{"compound": "CaScTiPt2", "space_group": "I-4m2", "method": "GGA-PBEsol", "heat of formation [eV/atom]": -0.85}
{"compound": "In7GaAs5Sb3", "space_group": "R3m", "method": "LDA", "theoretical energy gap between occupied and unoccupied states [eV]": 0.000}
{"compound": "Pb2HgS3", "space_group": "C2/m", "system": "(100) surface, 18.0 Å thick layer", "method": "r²SCAN+SOC", "E_vac − E_VBM [eV]": 4.72}
{"compound": "Sc3GaAl4N8", "space_group": "Cm", "system": "neutral interstitial Sc, 32-site supercell", "method": "r²SCAN", "largest displacement of a host atom [Å]": 2.154}
{"compound": "Ag3In5", "space_group": "Pmm2", "system": "neutral In vacancy (site 3 of 5), 32-site supercell", "method": "GGA-PBEsol", "DOS within ~0.4 eV of E_F [states/eV per atom]": 0.379}
{"compound": "Cd5ZnS3Se3", "space_group": "P3m1", "system": "neutral antisite S on the Se sublattice (site 3 of 3), 36-site supercell", "method": "PBE0", "remark": "doubtful", "theoretical largest gap near E_F [eV]": 2.384}
{"compound": "MgCuAs", "space_group": "P63mc", "system": "(10-10) surface, 14.2 Å film", "method": "r²SCAN", "surface energy [J/m2]": 1.15}
{"compound": "MgCd2ZnTe2S2", "space_group": "Cmm2", "method": "HSE", "mean atomic volume [Å³ per atom]": 27.9}
{"compound": "Mg3ZnSn2O8", "space_group": "Imm2", "system": "neutral Mg vacancy (6-fold site), relative to the pure elements, supercell of 28 atoms", "method": "MACE-MPA-0 (machine-learned potential)", "formation enthalpy [eV]": 7.83}
{"compound": "Co5Ag3", "space_group": "P2/m", "system": "neutral C in an interstitial position, 32-site supercell", "method": "GGA-PBEsol", "largest displacement of a host atom [Å]": 0.198}
{"compound": "Bi2Sb2TeSe5", "system": "sheet", "method": "CHGNet 0.3.0 (machine-learned potential)", "E_mix (reference: BiSbTe3 and BiSbSe3 sheets of the same type) [meV per atom]": -2.909}
{"compound": "HfZrTi2As2", "space_group": "I4mm", "system": "neutral Hf vacancy, 30-site supercell", "method": "r²SCAN", "average nearest-neighbor outward relaxation at the defect site [Å]": -0.031, "largest displacement of a host atom [Å]": 0.039}
{"compound": "Sc2O2ClBr", "space_group": "Pmm2", "system": "sheet, 2 layers", "method": "r²SCAN+D3(BJ)", "energy of cleavage [J/m2]": 0.24}
{"compound": "Mo3VS4Se4", "space_group": "Imm2", "method": "r²SCAN+rVV10", "DOS within ~0.4 eV of E_F [states/eV per atom]": 0.292}
{"compound": "Al2InSi3C3N3", "space_group": "P31m", "method": "SCAN+rVV10", "electron effective mass [m₀]": 0.37}
{"compound": "Ta4Nb5", "space_group": "P-3m1", "method": "PET-OMat-S (machine-learned potential)", "heat of formation [eV/atom]": 0.00}
{"compound": "Mg2IrCuO6", "space_group": "R3", "system": "neutral Cu vacancy, 40-site supercell", "method": "PBEsol+DMFT", "largest long-lived d-shell local moment in the paramagnetic state [μ_B]": 0.261, "maximum instantaneous local moment of a d shell [μ_B]": 0.913}
{"compound": "Cs3Au2Br", "space_group": "P4/mmm", "system": "(110) surface, 8.9 Å film", "method": "HSE", "mean NN distance [Å]": 3.734, "slab thickness between the outermost nuclei [Å]": 6.138, "minimum atomic pair distance r_min [Å]": 3.709}
{"compound": "CaI2", "system": "Se substituting for I in a sheet, 1 in 24", "method": "HSE", "theoretical largest gap near E_F [eV]": 3.202, "theoretical energy gap between occupied and unoccupied states [eV]": 1.758, "total spin moment m_s of the cell [μ_B]": 1, "largest atomic spin magnetic moment [μ_B]": 0.688}
{"compound": "Al4Te4BrClI2", "space_group": "P1", "method": "EV93", "theoretical energy band gap [eV]": 2.08}
{"compound": "TaWMoSe6", "space_group": "Cm", "method": "HSE06+D3(BJ)", "remark": "doubtful: it includes the strain energy of another functional's geometry", "heat of formation [eV/atom]": -0.75}
{"compound": "Au2Zn3Sn2", "space_group": "P6_3/mmc", "system": "In substitutional on Sn, 1 in every 12 substituted", "method": "HSE", "DOS within ~0.4 eV of E_F [states/eV per atom]": 0.279}
{"compound": "Mg2ScSn3", "space_group": "Cmmm", "system": "(100) surface, 6.7 Å film", "method": "GGA-PBEsol", "surface energy [J/m2]": 0.77}
{"compound": "MgZnSi2P4", "space_group": "I-4", "system": "Se substitutional on P, 1 in every 16 substituted", "method": "r²SCAN+D3(BJ)", "ΔE_sub [eV]": 0.75}